First-principles data

[r2SCAN+rVV10] Ge7SnTe8 (R3m, no. 160), (11-20) surface, terminated by a half-occupied layer of Ge4Te4 over SnGe3Te4: calculated band gap energy at the crystal face = 0.37 eV
[r²SCAN] Cu4P3Se4 (P-1, no. 2), (101) surface, terminated by CuSe over P: calculated band gap energy at the crystal face = 0.00 eV
[r2SCAN+U] Ba3Cr2MoO9 (P63/mmc), (10-10) surface, ending in 2 O over Ba2Cr2O2: calculated band gap energy at the crystal face = 1.14 eV
[r²SCAN] aluminium titanate (Al2TiO5) (Cmc21, no. 36), (110) surface, terminated by 2 O over O: calculated band gap energy at the crystal face = 3.57 eV
[r2SCAN+U] K2MnNaO4 (Fddd, no. 70), (001) surface, terminated by K over Na: calculated band gap energy at the crystal face = 2.41 eV
[r²SCAN] F6MgSn2 (P21/c, no. 14), (001) surface, terminated by Sn over F: calculated band gap energy at the crystal face = 4.54 eV
[r2SCAN+rVV10] orthorhombic germanium monosulfide (Pnma, no. 62), (001) surface, terminated by S over Ge: calculated band gap energy at the crystal face = 1.13 eV
[r²SCAN] pyrite-type zinc disulfide, (100) surface, terminated by S over Zn: calculated band gap energy at the crystal face = 1.81 eV